Relaxed structures from a DFT study of the aqueous equilibrium [Sn(H3SiO4)(H2O)3]⁺ + H3SiO4⁻ ⇌ [Sn(H3SiO4)2(H2O)2] + H2O; ligand, in any protonation state: silicate

They can include metastable forms and fragments. Learned potentials proposed many of the starting structures.

A dissolved species (10 H, 10 O, 2 Si and 1 Sn atoms, singlet), relaxed in B3LYP-D4 in a continuum of water:
23
pbc="F F F"
Sn -0.324 -0.86 2.025
O -1.644 -0.201 0.53
Si -1.72 -0.107 -1.069
O -0.7 -1.218 -1.759
O -3.213 -0.438 -1.677
O -1.297 1.374 -1.646
O 1.448 -0.459 0.966
Si 1.953 0.514 -0.205
O 1.865 -0.128 -1.712
O 3.552 0.893 -0.095
O 1.028 1.897 -0.194
O -0.21 1.755 2.304
O -0.217 -2.927 0.38
H -0.51 -1.984 -1.172
H -3.952 0.122 -1.395
H -0.482 1.74 -1.235
H 1.005 -0.56 -1.915
H 3.86 1.32 0.717
H 0.594 2.064 0.672
H -1.097 2.14 2.402
H 0.288 2.054 3.083
H 0.645 -3.373 0.425
H -0.873 -3.617 0.57

A dissolved species (8 H, 9 O, 2 Si and 1 Sn atoms, singlet), relaxed in B3LYP-D4 in a continuum of water:
20
pbc="F F F"
Sn 0.356 1.353 2.187
O -1.37 0.452 1.413
Si -1.869 -0.895 0.712
O -3.406 -1.346 1.086
O -0.897 -2.177 1.063
O -1.909 -0.611 -0.922
O 0.898 2.07 0.293
Si 1.082 1.505 -1.195
O 1.924 2.526 -2.171
O -0.286 1.259 -2.053
O 1.891 0.057 -1.001
O 1.464 -0.702 1.508
H -0.916 0.59 -1.689
H 2.238 -0.935 2.048
H -2.15 -1.34 -1.514
H 1.975 -0.541 -1.759
H 0.027 -1.927 1.266
H 2.736 2.92 -1.819
H -3.575 -1.689 1.976
H 1.786 -0.569 0.574

A dissolved species (8 H, 9 O, 2 Si and 1 Sn atoms, singlet), relaxed in B3LYP-D4 in a continuum of water:
20
pbc="F F F"
Sn 1.542 1.78 1.074
O 0.625 0.354 2.303
Si -0.382 -0.873 2.095
O -0.143 -1.605 0.621
O -0.15 -1.93 3.331
O -1.983 -0.495 2.128
O -0.089 1.773 -0.251
Si -0.605 1.064 -1.588
O 0.779 0.584 -2.389
O -1.578 -0.234 -1.343
O -1.535 2.018 -2.548
O 2.285 -0.096 -0.265
H 0.768 -1.563 0.279
H -0.699 -2.728 3.361
H -2.334 0.057 1.413
H 0.687 0.047 -3.191
H -1.2 -0.886 -0.713
H -1.186 2.884 -2.803
H 1.95 0.046 -1.188
H 3.25 -0.198 -0.326

A dissolved species with 12 outer waters (34 H, 22 O, 2 Si and 1 Sn atoms, singlet), relaxed in B3LYP-D4 in a continuum of water:
59
pbc="F F F"
Sn 0.364 -0.169 1.183
O -1.097 0.215 -0.307
Si -1.309 0.608 -1.858
O -0.166 -0.049 -2.848
O -2.764 0.064 -2.393
O -1.241 2.232 -2.105
O 1.93 0.343 -0.149
Si 2.291 1.594 -1.1
O 2.274 1.232 -2.698
O 3.815 2.131 -0.797
O 1.185 2.811 -0.885
O 0.206 2.407 1.591
O 0.408 -2.532 0.137
H -0.052 -1.038 -2.795
H -3.579 0.189 -1.828
H -0.418 2.638 -1.75
H 1.446 0.763 -2.957
H 4.149 1.966 0.121
H 0.789 2.85 0.02
H -0.664 2.463 2.049
H 0.925 2.545 2.263
H 1.084 -3.001 0.682
H -0.482 -2.831 0.441
O 2.386 2.619 3.173
H 3.122 2.161 2.702
H 2.305 2.156 4.021
O 5.08 4.192 -2.139
H 4.617 3.473 -1.65
H 4.565 4.989 -1.945
O 3.978 -1.115 0.876
H 3.553 -1.909 1.259
H 3.243 -0.652 0.401
O -2.265 -2.846 0.761
H -2.677 -3.559 1.272
H -2.616 -2.008 1.138
O 4.456 1.423 1.766
H 4.382 0.443 1.643
H 5.343 1.581 2.124
O -3.191 -0.221 1.277
H -2.465 -0.025 0.625
H -3.058 0.468 1.958
O -2.855 -2.747 -1.982
H -2.824 -1.787 -2.186
H -2.657 -2.799 -1.018
O -0.031 -2.726 -2.575
H 0.258 -2.743 -1.633
H -0.994 -2.904 -2.515
O -4.948 0.152 -0.835
H -4.471 0.042 0.02
H -5.285 -0.748 -1.054
O 2.504 -3.433 1.689
H 2.934 -4.276 1.473
H 2.278 -3.505 2.631
O -2.313 2.118 2.759
H -2.255 2.066 3.726
H -2.937 2.842 2.592
O -5.626 -2.436 -1.644
H -4.685 -2.692 -1.787
H -5.943 -3.026 -0.942

A dissolved species with 12 outer waters (32 H, 21 O, 2 Si and 1 Sn atoms, singlet), relaxed in B3LYP-D4 in a continuum of water:
56
pbc="F F F"
Sn -0.441 1.85 0.739
O -0.963 -0.03 1.556
Si -1.934 -1.25 1.118
O -1.249 -2.163 -0.087
O -2.274 -2.194 2.414
O -3.358 -0.694 0.539
O -1.097 1.326 -1.183
Si -0.694 0.484 -2.482
O 0.971 0.438 -2.486
O -1.31 -1.039 -2.503
O -1.249 1.122 -3.885
O 1.612 0.881 0.082
H -0.416 -2.656 0.135
H -1.578 -2.836 2.726
H -3.646 -0.919 -0.381
H 1.43 -0.121 -3.13
H -1.224 -1.535 -1.643
H -0.928 2.037 -4.128
H 1.621 0.751 -0.899
H 2.403 1.421 0.359
O -3.144 4.466 -4.487
H -3.397 5.014 -3.728
H -3.522 3.571 -4.298
O 0.935 -2.525 5.115
H 1.862 -2.772 5.248
H 0.963 -1.678 4.603
O 0.974 -3.45 0.738
H 1.618 -2.732 0.984
H 1.457 -4.076 0.179
O 3.655 2.091 1.27
H 4.21 2.819 0.954
H 4.264 1.332 1.474
O 0.892 -0.341 3.511
H 0.144 -0.26 2.864
H 1.278 0.566 3.575
O -0.542 3.63 -4.435
H -0.15 3.774 -5.31
H -1.446 4.034 -4.481
O -0.369 -3.954 3.139
H 0.151 -3.512 3.852
H 0.191 -3.898 2.334
O -3.921 1.879 -3.987
H -3.016 1.49 -3.982
H -4.383 1.438 -4.716
O 2.471 -1.353 1.52
H 2.175 -0.663 0.884
H 1.979 -1.091 2.34
O 4.941 -0.199 1.927
H 5.582 -0.55 1.291
H 4.117 -0.729 1.786
O -4.06 -1.189 -2.044
H -3.144 -1.175 -2.401
H -4.379 -2.089 -2.205
O 2.018 2.179 3.523
H 1.324 2.84 3.376
H 2.595 2.237 2.726
